With rev-vdW-DF2//r²SCAN+rVV10, we obtain for Zr(NMe2)4 adsorbed on bare Ge(100), with buckled dimers (p(2×2)) (intact molecule, surface coverage 0.78 nm^-2) (remark: the same calculation in r2SCAN+rVV10 missed its lab check) an adsorption energy E$_{ads}$ (negative = exothermic) of -2.36 eV.
With ωB97M-V//r²SCAN+rVV10, we obtain for HF on the siloxane-terminated α-quartz SiO$_{2}$(0001) surface (intact molecule, surface coverage 0.70 nm^-2) (remark: not checked against measurements) an adsorption energy E$_{ads}$ (negative = exothermic) of -0.23 eV.
With rev-vdW-DF2//r²SCAN+rVV10, we obtain for COS on a clean silicon (100) surface, p(2×2) reconstruction with asymmetric (buckled) dimers (intact molecule, surface coverage 0.85 nm^-2) (remark: the same calculation in r2SCAN+rVV10 missed its lab check; partly dissociated, with a bond stretched by over 18%) an adsorption energy E$_{ads}$ (negative = exothermic) of -1.70 eV.
With r²SCAN+rVV10, we obtain for acetylacetone (enol) adsorbed on bare monoclinic HfO2(-111) (intact molecule, surface coverage 0.76 nm^-2) (remark: at best metastable, as a reacted form is lower in r2SCAN+rVV10) an adsorption energy E$_{ads}$ (negative = exothermic) of -2.18 eV.
With HSE06-D3//r²SCAN+rVV10, we obtain for Al(NEt2)3 adsorbed on hydroxylated α-Al2O3(0001), with 15.3 bridging OH per nm² (intact molecule, surface coverage 0.73 nm^-2) (remark: not checked against measurements; counts from the monomer, though the vapour can be largely dimers; a bond of the surface opens) an adsorption energy E$_{ads}$ (negative = exothermic) of -1.87 eV.
With optB88-vdW//rev-vdW-DF2, we obtain for CH$_{2}$CO* on Ru(10-11) (remark: the same calculation in rev-vdW-DF2 missed its lab check) an E$_{ads}$ (negative if bound) of -2.49 eV and an E$_{form}$ (ref. CH$_{4}$(g), H$_{2}$O(g), H$_{2}$(g)) of 1.29 eV.
Calculations on chlorine adatom on the clean MgO (100) surface (surface coverage 0.71 /nm²) with rev-vdW-DF2//r²SCAN+rVV10 (remark: not checked against measurements) yield an adsorption energy E$_{ads}$ (negative = exothermic) of -1.47 eV and an adsorption energy referenced to half a gas-phase Cl$_{2}$ molecule of -0.05 eV.
With rev-vdW-DF2//r²SCAN+rVV10, we obtain for SiH(NMe2)3 adsorbed on β-Si3N4(0001) with 6.0 F and 6.0 NH per nm² (intact molecule, surface coverage 0.67 nm^-2) (remark: not checked against measurements) an adsorption energy E$_{ads}$ (negative = exothermic) of -0.57 eV.
Calculations on MeCHO adsorbed on Mo(110), with half a layer of O in threefold hollows (2×1) (intact molecule, surface coverage 0.89 nm^-2) with vdW-DF2 (remark: not checked against measurements) yield an adsorption energy E$_{ads}$ (negative = exothermic) of -0.71 eV.
With ωB97M-V//r²SCAN+rVV10, we obtain for hydroxylated anatase TiO$_{2}$(001) (4.7 terminal OH per nm²) with adsorbed XeF$_{2}$ (intact molecule, surface coverage 0.78 nm^-2) (remark: not checked against measurements; the real surface's reconstruction is left out; at best metastable, as a reacted form is lower in r2SCAN+rVV10) an adsorption energy E$_{ads}$ (negative = exothermic) of -0.60 eV.
Calculations on RhCl(PF3)2 on NH-precovered Rh(111) (5.7 NH/nm²) (1.57 nm² surface supercell) with RPBE//rev-vdW-DF2 (remark: the same calculation in rev-vdW-DF2 missed its lab check on clean surfaces) yield an E$_{ads}$ (negative if bound) of -1.22 eV.